Simulation summary

Task: estimate the r2SCAN result for Ru (Fm-3m) (under a constant hydrostatic pressure of 4 GPa, in tension along [100], other stresses relaxed, stress and strain counted from the hydrostatic state) (remark: past the first instability in r2SCAN).
Answer: transverse strain (perpendicular to the load and to [010], at 22.5% tensile strain) -5.0 %, transverse strain (perpendicular to the load and to [010], at 25% tensile strain) -5.5 %, transverse strain (perpendicular to the load and to [010], at 27.5% tensile strain) -5.9 %, transverse strain (perpendicular to the load and to [010], at 30% tensile strain) -6.4 % and transverse strain (perpendicular to the load and to [010], at 32.5% tensile strain) -6.8 %

Task: estimate the r2SCAN result for an ordered alloy with zinc at a site fraction x = 1/16 on the molybdenum sublattice of molybdenum (Im-3m, no. 229) (charge-neutral Mo15Zn cell with Pm-3m symmetry, uniaxial tensile loading along [100], all other stress components relaxed to zero).
Answer: transverse strain (along [010], at 1% tensile strain) -0.3 %, transverse strain (along [010], at 2.5% tensile strain) -0.7 %, transverse strain (along [010], at 5% tensile strain) -1.4 %, transverse strain (along [010], at 7.5% tensile strain) -2.1 %, transverse strain (along [010], at 10% tensile strain) -2.8 % and transverse strain (along [010], at 12.5% tensile strain) -3.6 %

Task: estimate the r2SCAN result for an ordered alloy with lead at a site fraction x = 1/16 on the tungsten sublattice of tungsten (Im-3m, no. 229) (charge-neutral W15Pb cell with Pm-3m symmetry, uniaxial tensile loading along [100], all other stress components relaxed to zero).
Answer: transverse strain (perpendicular to the load and to [010], at 15% tensile strain) -4.9 %, transverse strain (perpendicular to the load and to [010], at 17.5% tensile strain) -5.8 %, transverse strain (perpendicular to the load and to [010], at 18.8% tensile strain) -6.2 % and transverse strain (perpendicular to the load and to [010], at 20% tensile strain) -6.8 %